Calculated properties

Calculations on Zn3Pb2S2Te3 (R3m) with PBEsol yield a hole mass (harmonic mean over directions) of 0.317 m_e.

Calculations on Ca3At4I2 (P-1) with rVV10 yield a hole mass (harmonic mean over directions) of 0.501 m_e, a shear modulus (Hill average) of 8.05 GPa, a Young's modulus (Hill average) of 20.69 GPa, a highest zone-centre vibration of the computed cell of 195.0 cm⁻¹, an energy of mixing from CaAt2 and CaI2 in the P-3m1 structure of 1.270 meV/atom and a Poisson's ratio (Hill average) of 0.286.